Computed values

## NaFeH3 (P6_3/mmc), 90° spiral spin structure
PBEsol results
magnetization M: 0.0 Bohr magnetons per atom

## Mg3BN3 (P4/mmm)
PBEsol results
lattice parameter along the a axis: 3.079 angstrom
c-axis lattice parameter: 7.857 angstrom
ρ: 2.803 g cm⁻³
⟨dNN⟩: 1.756 angstrom
expt.: Mg3BN3 (tetragonal, high-pressure phase): density = 2.75 g/cm³